DFT results

| compound | functional | gate-source threshold voltage [V] | gate effective work function [eV] | interface separation work (W_sep) [J/m²] |
|---|---|---|---|---|
| TiC/HfO2/SiO2 (t_HfO2 = 1.8 nm, t_SiO2 = 0.7 nm, 1 Si at cap plane, 3 N at O plane, 4 Hf at contact plane) | PBE | -0.0464 | 4.16 | 9.07 |